Computed values

Zn3CuSe4 (P-43m) by DFT-PBEsol (remark: without LO-TO splitting) -> highest phonon wavenumber at q = 0 (without LO–TO splitting) 219 1/cm
CaLaNi4As4 (P4/mmm) by DFT (LDA) -> near-Fermi-level density of states (DOS, window half-width ≈ 0.2 eV) 0.532 states/eV per atom
Sr3Zr2Se7 (I4/mmm), in the unit cell of Sr3Ru2Se7 by DFT-PBEsol -> near-Fermi-level density of states (DOS, window half-width ≈ 0.4 eV) 0.153 states/eV per atom
ordered PbTe0.75Se0.25 (Pm-3m) by DFT-PBEsol -> computed band gap Eg 0.00 eV